{"formula": "Zn₂TeSe", "sg": "R3m", "experiment": "ZnSe0.5Te0.5 (alloy, F-43m): band gap 2.12 eV", "xc": "HSE06", "calculated smallest direct gap [eV]": 1.51, "calculated SOC-corrected band gap [eV]": 1.22}
{"formula": "Al", "sg": "Fm-3m", "experiment": "plasma energy 14.76 eV (Drude fit to measurements, epsilon infinity taken as 1)", "xc": "r2SCAN, from the optical spectrum", "plasma frequency of the conduction electrons [eV]": 12.37}
{"formula": "Ca₂In₂O₅", "sg": "Pnma", "xc": "HSE06", "maximum directional lattice thermal conductivity κ_lat at T = 300 K (BTE with HSE06 force constants) [W m-1 K-1]": 4.37}
{"formula": "ZnSnAsP", "sg": "I2₁2₁2₁", "xc": "r2SCAN+rVV10", "lattice contribution to the thermal conductivity at 300 K, maximized over direction (Boltzmann equation, r2SCAN functional) [W m-1 K-1]": 25.81}
{"formula": "CaAl2As2", "sg": "R-3m", "xc": "r2SCAN", "magnetic moment [μ_B/atom]": 0.00}
{"formula": "CaBi₃O₇", "sg": "Pnma", "xc": "r2SCAN", "magnetic moment [μ_B/atom]": 0.00}
{"formula": "ZrNb₂O₇", "sg": "Pa3̄", "xc": "r2SCAN", "position of the strongest infrared absorption line [cm-1]": 717, "IR intensity of the strongest mode [km/mol per formula unit]": 9256, "ΣI_IR/V (all modes) [km/mol per Å³]": 85.71, "relative contribution of the strongest band to the total infrared intensity [%]": 55, "highest Γ-point phonon frequency without LO–TO splitting [cm-1]": 990}
{"formula": "Ba₂Cu₂O₃(111) surface", "sg": "C2/m", "xc": "r2SCAN", "surface energy per unit area [J m⁻²]": 0.39}